## CaRhAsF (P4/nmm), (100) surface, 10.0 Å film
PBEsol results
surface energy σ: 0.92 J m-2

## (001) β-TiCu<sub>4</sub> surface, film thickness 12.8 Å
EAM (force field) results
surface energy σ: 1.64 J m-2

## (111) cubic SrTl<sub>3</sub> surface (Pm-3m, No. 221), film thickness 11.3 Å
vdW-DF3-opt1 results
remark: doubtful: it includes the strain energy of another functional's geometry
surface energy σ: 0.56 J m-2

## (111) cubic Cs<sub>2</sub>BiF<sub>6</sub> surface (Fm-3m, No. 225), film thickness 16.1 Å
r2SCAN+SOC results
remark: doubtful: it includes the strain energy of another functional's geometry
surface energy σ: 0.07 J m-2